Simulation summary

Q: What does MACE-MPA-0 (machine-learned potential) give for a Zr_Ag center in chalcopyrite silver indium sulfide (space group I-42d) (substituted fraction x = 1/10)?
A: The energy of substitution is -1.19 eV.

Task: estimate the DFT (r2SCAN) result for a Hf_La center (site 1 of 2) in LaZnSn (space group P63/mmc) (substituted fraction x = 1/12).
Answer: energy of substitution 2.76 eV

Q: What does vdW-DF3-opt1 give for an Al_Ge center in kesterite-type Cu2ZnGeTe4 (substituted fraction x = 1/5) (remark: doubtful: it includes the strain energy of another functional's geometry)?
A: The energy of substitution is -1.09 eV.

Q: What does DFT-PBEsol give for an Al_Cd center (site 3 of 3) in CdHgTe2 (space group P3m1) (substituted fraction x = 1/9) (remark: doubtful)?
A: The energy of substitution is 0.39 eV.

Task: estimate the DFT-PBEsol result for an Ag_Zn center in ecandrewsite (zinc metatitanate) (substituted fraction x = 1/8).
Answer: energy of substitution 3.71 eV

Q: What does DFT (r2SCAN) give for a W_Ag center in 3R-silver indium oxide (substituted fraction x = 1/7) (remark: doubtful: the run may have ended in a false, metastable or unconverged electronic or spin state)?
A: The energy of substitution is 2.40 eV.

Q: What does hybrid DFT (HSE06) give for a N_O center (site 1 of 2) in Ba2SrO3 (space group Fddd) (substituted fraction x = 1/12) (remark: doubtful: it includes the strain energy of another functional's geometry)?
A: The energy of substitution is 5.27 eV.

Q: What does hybrid DFT (HSE06) give for a P_Si center (site 4 of 5) in Si5C7 (space group Pmm2) (substituted fraction x = 1/20) (remark: doubtful: it includes the strain energy of another functional's geometry)?
A: The energy of substitution is 1.40 eV.

Task: estimate the hybrid DFT (HSE06) result for Na substituting for Nb in fergusonite LuNbO4 (space group C2/c) (1 in 4).
Answer: energy of substitution 12.68 eV

Q: What does hybrid DFT (HSE06) give for a Pd_Ni center in L21 MgNi2Sb (substituted fraction x = 1/16)?
A: The energy of substitution is -0.69 eV.

Q: What does OFR2 give for In substituting for Cr in β-Cr2N (space group P-31m) (1 in 18) (remark: doubtful: it includes the strain energy of another functional's geometry)?
A: The energy of substitution is 2.72 eV.

Task: estimate the HSE06+D3(BJ) result for a B_S center in LaCu2Bi2S2O4 (space group C2/m) (substituted fraction x = 1/8).
Answer: energy of substitution 2.61 eV

Q: What does hybrid DFT (HSE06) give for a Pb_Ga center (next to 3 As and 1 P) in InGa3PAs3 (space group P1) (substituted fraction x = 1/12) (remark: doubtful)?
A: The energy of substitution is 2.00 eV.

Task: estimate the AM05 result for a Li_Zn center in Sc3ZnAl2 (space group P4/mmm) (substituted fraction x = 1/4) (remark: doubtful: it includes the strain energy of another functional's geometry).
Answer: energy of substitution 0.87 eV

Q: What does r2SCAN+SOC give for In substituting for Sn (site 2 of 3) in SnGe (space group P-1) (1 in 12) (remark: doubtful: it includes the strain energy of another functional's geometry)?
A: The energy of substitution is 0.22 eV.

Task: estimate the hybrid DFT (HSE06) result for a Cd_Bi center in a sheet of Bi2Sb2S3Te3 (substituted fraction x = 1/4) (remark: doubtful: it includes the strain energy of another functional's geometry).
Answer: energy of substitution -0.19 eV

Q: What does SOGGA give for a Ge_Ga center in AgGa2AsSe2 (space group I-4m2) (substituted fraction x = 1/10) (remark: doubtful: it includes the strain energy of another functional's geometry)?
A: The energy of substitution is 1.28 eV.

Task: estimate the BEEF-vdW result for a Cu_Pt center in V7Pt (space group Im-3m) (substituted fraction x = 1/4) (remark: doubtful: it includes the strain energy of another functional's geometry).
Answer: energy of substitution 2.08 eV

Task: estimate the PET-OMat-S (machine-learned potential) result for a Ga_In center (site 1 of 3) in Y2PdIn8 (space group P4/mmm) (substituted fraction x = 1/24).
Answer: energy of substitution -0.02 eV

Task: estimate the DFT-PBEsol result for an O_S center (site 2 of 3) in In6TeS3Se2 (space group P3m1) (substituted fraction x = 1/9) (remark: doubtful: it includes the strain energy of another functional's geometry).
Answer: energy of substitution -0.73 eV

Task: estimate the optB88-vdW result for a Sb_Si center in Pt3Si (space group Pnma) (substituted fraction x = 1/8) (remark: doubtful: it includes the strain energy of another functional's geometry).
Answer: energy of substitution 1.81 eV

Task: estimate the hybrid DFT (HSE06) result for a P_Se center in NiCo2Se4 (space group I41/amd) (substituted fraction x = 1/16) (remark: doubtful: it includes the strain energy of another functional's geometry).
Answer: energy of substitution 0.88 eV

Task: estimate the DFT (LDA) result for a Mn_Nb center in β-diniobium carbide (substituted fraction x = 1/18) (remark: doubtful: it includes the strain energy of another functional's geometry).
Answer: energy of substitution 1.49 eV

Q: What does PET-OMat-S (machine-learned potential) give for Ta substituting for Sn in Cu2ZnSnS4 (space group Pmn21) (1 in 4)?
A: The energy of substitution is -0.74 eV.

Task: estimate the PET-MAD-S 1.6 (machine-learned potential) result for a W_Ta center (site 2 of 3) in Ta6NbN7 (space group Pm) (substituted fraction x = 1/12).
Answer: energy of substitution 2.25 eV

Q: What does DFT-PBEsol give for a Nb_Ta center in calcium pyrotantalate (space group C2/m) (substituted fraction x = 1/6)?
A: The energy of substitution is 0.48 eV.

Task: estimate the PET-OMAD-S (machine-learned potential) result for an Y_Pt center in hexagonal PtSn (substituted fraction x = 1/16).
Answer: energy of substitution 1.18 eV

Q: What does PET-OMat-S (machine-learned potential) give for a vanadium substitutional on hafnium in Hf2Zr3TiN6 (space group C2/m) (substituted fraction x = 1/6)?
A: The energy of substitution is 1.91 eV.

Q: What does r2SCAN+rVV10 give for a Bi_Te center in Ge4S2SeTe (space group Cc) (substituted fraction x = 1/4)?
A: The energy of substitution is 1.23 eV.

Task: estimate the DFT (r2SCAN) result for N substituting for C (site 2 of 2) in TiMoC (space group R3m) (1 in 8).
Answer: energy of substitution -1.27 eV

Task: estimate the hybrid DFT (HSE06) result for a Fe_V center (site 1 of 4) in ZrTi3V8 (space group P3m1) (substituted fraction x = 1/24).
Answer: energy of substitution -0.12 eV

Q: What does DFT (r2SCAN) give for Au substituting for Hf in cotunnite HfO2 (space group Pnma) (1 in 8) (remark: doubtful: two programs disagree under PBEsol)?
A: The energy of substitution is 13.04 eV.